P42/mnm SnO2 containing 5.7×10²⁰ Cl atoms/cm³ in place of 1.04% of the O atoms, periodic dopants (q = 0, site sym. mm2), undoped r2SCAN cell, w/o SOC; TASK on r2SCAN geometries (remark: the same calculation in HSE06 missed its lab check; another form is close in energy, and other methods may prefer it); m*_opt ∥ c (undoped host, rigid bands, same n): 0.317 m_e; in-plane (⊥ c) electron optical mass for the rigid-band host at equal carrier concentration: 0.383 m_e
free pair of neutral helium and boron atoms, most stable electronic state found within the spin-unrestricted approach; scalar-relativistic r2SCAN; ⟨S²⟩ value at R = 2 Å: 0.76; ⟨S²⟩ value at R = 2.2 Å: 0.76; ⟨S²⟩ value at R = 2.4 Å: 0.76; ⟨S²⟩ value at R = 2.6 Å: 0.76
reactant complex of the gas-phase reaction Si(CH3)3(N(CH3)2) + Si(OH)(NH2)3 → Si(CH3)3(OSi(NH2)3) + HN(CH3)2, singlet; second reactant: a molecular model of a silanol on nitride; surface modeled: silicon nitride; PW6B95-D3(BJ)//ωB97X-D3(BJ) (remark: not checked against measurements); enthalpy change from the free reactants at 298 K: -34.1 kJ mol⁻¹
bare W(100), one impact of a neutral 25 eV He atom, incident along the normal, on a line that passes 1.08 Å from W at the top and 1.44 Å from W 1.5 Å below the top, slab at 0 K, at the moment of the greatest force on the projectile; r2SCAN+rVV10 on r2SCAN geometries (remark: not checked against measurements; one trajectory, not a mean); potential energy referenced to the undisturbed surface and a distant projectile: 17.57 eV
β-Si3N4 (P63/m), interstitial N, charge 0, C1 but nearly Cs symmetry, local vibrational mode: the highest of 2, mainly a stretch of N-N; RPBE at r2SCAN's lattice; ω_harm: 1493 cm-1
bare NiAl (110) substrate, O atom (bonded to C and Si, and to Al of the surface; O-C 1.44 Å, O-Si 1.95 Å, O-surface Al 1.85 Å; one of 2 alike) of intact adsorbed Si(OEt)4, adsorbed at a surface density of 1.08 × 10¹⁴ per cm²; PBEsol ΔSCF on r2SCAN+rVV10 geometries (remark: its lab check passed, but had no case like this; partly dissociated, with a bond stretched by over 18%); O 1s binding energy (referenced to the Fermi level, calibrated to one measured line): 531.84 eV
the third intermediate in the aqueous cleavage of the Si-O bond of Si(NH2)2(OH)-OSiH3 (a cluster model of silicon oxynitride) by water (helped by H3PO4), 3 further explicit waters, etchant at 1 mol/L, associative path; at this point: adduct; ωB97M-V/SMD//B3LYP-D4; bond order (Wiberg) of the Si–O linkage to the departing fragment: 0.57; partial charge on the central Si from IAO population analysis: 1.79 e; IAO-derived partial atomic charge on the O being displaced: -1.01 e
free pair of neutral chlorine and germanium atoms, lowest state found, E(AB) − E(A) − E(B); scalar-relativistic LDA (remark: not checked against measurements); energy relative to the separated atoms at R = 0.2 Å: 10178.6 eV; energy relative to the separated atoms at R = 0.25 Å: 6273.1 eV; energy relative to the separated atoms at R = 0.3 Å: 4044.8 eV; energy relative to the separated atoms at R = 0.35 Å: 2739.1 eV; energy relative to the separated atoms at R = 0.4 Å: 1941.1 eV; energy relative to the separated atoms at R = 0.45 Å: 1426.7 eV
2H-MoS2 (P63/mmc), Y on Mo's site; G0W0 from r2SCAN + r2SCAN+rVV10 relaxation energies (remark: less sure for a partly filled d or f shell; the carriers may be the host's own; a doubtful quasiparticle; not converged with the cell's size; not checked against measurements); charge-state transition level (0/-) referenced to the VBM: 0.17 eV
hexagonal TaB2 (P6/mmm, hexagonal), H interstitial defect (H_i), ground-state configuration, H adjacent to 2 B and 3 Ta, H2 gas as the H reservoir; PBEsol on rescaled r2SCAN geometries (remark: not checked against measurements; the real crystal is probably full of vacancies, unlike this ideal one); heat of solution without zero-point correction: 2.42 eV; zero-point-corrected dissolution energy (zero-point term from r²SCAN): 2.51 eV
amorphous InGaZnO_x (In/Ga/Zn molar ratio 1/3/2), Zn atom (bonded to 4 O; to 5 O without the defect; 2.56 Å from the defect) at an O vacancy holding one H (charge +1; as H on metal; the missing O was bonded to 2 In, 1 Ga and 1 Zn; nearest metals In at 2.1 Å, In at 2.2 Å, Ga at 2.2 Å, Zn at 2.6 Å and Zn at 3.6 Å); HSE06 on r2SCAN geometries (remark: such values missed their lab check; a learned potential made the glass); QCC C_Q for Zn-67: 18.0 MHz
amorphous In-Ga-Zn oxide (In:Ga:Zn = 3:2:1), In atom (neighbours O at 2.11, 2.12, 2.13 and 2.23 Å; nearest metal Ga at 3.09 Å; 1.96 Å from the defect) with the most spin in its sphere at an O vacancy (charge +1; the missing O was bonded to 1 In, 2 Ga and 1 Zn; nearest metals In at 2.0 Å, Ga at 2.0 Å, Zn at 2.5 Å, Ga at 2.5 Å and Ga at 3.5 Å); LAK on r2SCAN geometries (remark: a learned potential made the glass; this form is never the stable one in HSE06); site-projected s spin magnetisation (PAW sphere): 0.058 electrons; n_p↑ − n_p↓ within the atomic PAW sphere: 0.078 electrons; spin-up minus spin-down d occupation in the atom's PAW sphere: 0.009 electrons
one Pd atom on a free-standing h-BN sheet, one layer thick, with a 21.8° grain boundary built from 5-7 dislocation cores with N-N bonds; rev-vdW-DF2 on r2SCAN+rVV10 geometries (remark: not checked against measurements); activation energy for passing through the sheet from above, starting from the landing site: 2.96 eV; E_a for penetration of the sheet from below, from the landing site: 2.94 eV
rutile SnO2 (P42/mnm, tetragonal), Ca on the Sn site (Ca_Sn); HSE06 (remark: a charge may not be stable; the host's gap may be too narrow); charge-state transition level (0/-) referenced to the VBM: 0.86 eV; charge-state transition level (0/-) under the CBM: 2.00 eV; charge-state transition level (-/2-) referenced to the VBM: 1.09 eV; charge-state transition level (-/2-) under the CBM: 1.77 eV
*SiCl3OCH(CH2N(CH3)2)(CH3) dissociation to *dmap + *SiCl3 on the Ni termination of δ-Ni2Si(100) (unit cell with b < a < c), dmap: 1-dimethylamino-2-propoxide; rev-vdW-DF2 (remark: it probably has a faster way to split; DFT didn't follow the whole path); O–Si distance in the transition state, breaking bond: 2.59 angstrom; imaginary frequency of the transition state (magnitude, rigid slab): 139 cm-1; transition-state net Bader charge of the adsorbate: -0.64 e; change in forward activation energy on including zero-point energy: -0.05 eV
the reaction C2H5* → C2H4* + H* on Rh(111); harmonic transition-state theory on rev-vdW-DF2 (remark: this method missed its lab check on barriers); base-10 logarithm of the forward reaction rate constant in s⁻¹ at 200 °C: 9.6; base-10 logarithm of the forward reaction rate constant in s⁻¹ at 300 °C: 10.1; base-10 logarithm of the forward reaction rate constant in s⁻¹ at 400 °C: 10.5; log10 of the backward rate constant in site⁻¹ s⁻¹ at 300 °C and unit coverages: 6.4
amorphous In-Ga-Zn oxide (In:Ga:Zn = 1:4:1), Zn atom (bonded to 5 O at 1.99 to 2.17 Å), defect-free, quenched sample 1; r2SCAN with semicore states (remark: such values missed their lab check; a learned potential made the glass); QCC C_Q for Zn-67: 9.6 MHz
cubic Ti2C (Fd-3m, cubic), relaxed using the r2SCAN functional; HSE06; resistivity–mean free path product, constant-λ approximation: 27.7 ×10⁻¹⁶ Ω m²
the gas-phase reaction Sc(OMe)3 + H2O → Sc(OH)(OMe)2 + MeOH; ωB97M(2)//PBE0-D3(BJ) (remark: not checked against measurements; the saddle lies below the separated products; the reactants first form a complex; the barrier from the reactants' complex may be much higher); Δ‡H (one step, 298 K, from separated reactants): -68.5 kJ mol⁻¹
amorphous InGaZnO_x (In/Ga/Zn molar ratio 2/1/1), O atom (bonded to 2 In and 1 Zn; 3.59 Å from the defect) at interstitial H (charge +1; as a hydroxyl; nearest metals Zn at 2.3 Å, Ga at 2.4 Å, Zn at 2.9 Å, Zn at 3.0 Å and In at 3.0 Å); HSE06 on r2SCAN geometries (remark: such values missed their lab check; a learned potential made the glass; the structure isn't a minimum in HSE06); C_Q(¹⁷O): 3.98 MHz
a-InZnO (In:Zn = 1:3), O atom (bonded to 4 Zn; 3.10 Å from the defect) at an O vacancy holding one H (charge +1; as H on metal; the missing O was bonded to 1 In and 3 Zn; nearest metals Zn at 1.9 Å, Zn at 1.9 Å, Zn at 2.5 Å, In at 2.7 Å and In at 3.3 Å); r²SCAN (remark: not checked against measurements; a learned potential made the glass; the structure isn't a minimum in HSE06; without the cell's charged background, about 0.2 eV higher per unit of positive charge; with the core hole its sign may differ); O 1s binding energy shift without final-state effects, relative to the O average in the defect-free film: -0.04 eV; defect-induced initial-state shift in the O 1s binding energy of the same atom: -0.05 eV
TiSi (Pnma), F trapped at a vacancy of Ti; PBEsol on rescaled r2SCAN geometries (remark: not checked against measurements); log10 of the vacancy concentration per host atom required to trap 50% of the F at 100 °C: -20.3; log10 of the vacancy concentration per host atom required to trap 50% of the F at 400 °C: -11.6; log10 of the vacancy concentration per host atom required to trap 50% of the F at 800 °C: -7.6
the gas-phase dissociative electron attachment e⁻ + SiMe(NCO) → SiMe + NCO⁻; ωB97M-V//ωB97X-D3(BJ) (remark: not checked against measurements); thermodynamic threshold energy at 0 K: 1.38 eV
surface step Al(C2H5)3F* + TiF3* → Al(C2H5)2F* + Ti(C2H5)F3* on the aluminum-terminated (110) face of Al3Ti; optB88-vdW//rev-vdW-DF2 (remark: the same calculation in rev-vdW-DF2 missed its lab check; no saddle was found on the path); activation energy along the proposed path, from separately adsorbed reactants: 0.11 eV
reaction Mo(N(CH3)2)4(g) + 20/3 O3(g) → Mo(s) + 8 CO2(g) + 12 H2(g) + 4 NO(g); optB88-vdW//rev-vdW-DF2 (remark: this method missed its lab check, putting depositions too far uphill); ΔE_elec of reaction: -34.26 eV; Gibbs free energy change at 200 °C for gaseous reactants and products each at 1 bar: -46.41 eV; Gibbs free energy change at 300 °C for gaseous reactants and products each at 1 bar: -48.49 eV; Gibbs free energy change at 400 °C for gaseous reactants and products each at 1 bar: -50.58 eV
MoOCl2 on Si-terminated hexagonal MoSi2(10-11); rev-vdW-DF2; molybdenum–oxygen bond length in the adsorbate: 2.01 angstrom
initially bare MgO(100), after replacing 2.8 O per nm² by 2 Cl each, 1.41 nm² cell; HSE06//r2SCAN+rVV10 (remark: a rebuilt layer, which a real surface needn't reach); vacuum-referenced VBM of the slab's upper half: -8.03 eV; lowest unoccupied state in the upper half of the slab, referenced to the vacuum level: -2.31 eV
NiCl2(10-14) slab, reaction Ni* + 2 Cl* + 2 CH3CN(g) → Ni vacancy + NiCl2(CH3CN)2(g) at a top Ni atom (originally bonded to 5 Cl), 1.44 nm² surface cell; ωB97M-V//r2SCAN+rVV10 (remark: not checked against measurements; another spin state is close in energy); energy of the overall reaction per atom removed: 1.89 eV
AlBrCl2 adsorbed on Al/Sc-terminated Al3Sc(111); rev-vdW-DF2 (remark: this method missed its lab check on binding energies); G_ads (harmonic), 10 Pa, 200 °C: -0.70 eV; G_ads (harmonic), 10 Pa, 300 °C: -0.45 eV; G_ads (harmonic), 10 Pa, 400 °C: -0.20 eV
diamond cubic Si (Fd-3m), Zn on Si's site, in its lowest form at each charge; HSE06 (remark: the spin is unsure); ΔE^f (q = 0, hydrostatic, ΔV/V_0 = -1.5%): 32 meV; ΔE^f (q = 0, hydrostatic, ΔV/V_0 = +1.5%): -35 meV; strain-induced change in formation energy of the defect in charge state 0, most favourable orientation, (001) biaxial strain of -2%: -110 meV; strain-induced change in formation energy of the defect in charge state 0, most favourable orientation, (001) biaxial strain of +2%: -140 meV; strain-induced shift in formation energy for the lowest-energy defect orientation, uniaxial stress along [110], -1% strain, q = 0: -21 meV; strain-induced shift in formation energy for the lowest-energy defect orientation, uniaxial stress along [110], +1% strain, q = 0: -65 meV
loss of one H atom from adsorbed CH2CCH to the surface, forming CHCCH* and H*, on Si-terminated CoSi2(111); harmonic transition-state theory on RPBE//rev-vdW-DF2; base-10 logarithm of the forward reaction rate constant in s⁻¹ at 200 °C: 0.4; base-10 logarithm of the forward reaction rate constant in s⁻¹ at 300 °C: 2.7; base-10 logarithm of the forward reaction rate constant in s⁻¹ at 400 °C: 4.3; log10 of the backward rate constant in site⁻¹ s⁻¹ at 300 °C and unit coverages: 4.3
bare amorphous Al2O3, ligand transfer O* + SO2Cl2 → O-SO2Cl* + Cl*, which hands Cl to a top Al atom (originally bonded to 3 O), 1.11 nm² cell; transition-state theory on HSE06-D3(BJ)//r2SCAN+rVV10 (remark: not checked against measurements; a higher saddle may lie on the way; one patch of a glass that a learned potential made); log10 of the rate per empty site in s⁻¹ for gas-phase reactant at 1 Torr crossing the barrier at 150 °C: 2.3; log10 of the rate per empty site in s⁻¹ for gas-phase reactant at 1 Torr crossing the barrier at 250 °C: 2.0; log10 of the rate per empty site in s⁻¹ for gas-phase reactant at 1 Torr crossing the barrier at 350 °C: 1.8; log10 of the first-order rate constant in s⁻¹ for reaction of the adsorbed reactant at 150 °C: 3.9; log10 of the first-order rate constant in s⁻¹ for reaction of the adsorbed reactant at 250 °C: 5.8; log10 of the first-order rate constant in s⁻¹ for reaction of the adsorbed reactant at 350 °C: 7.2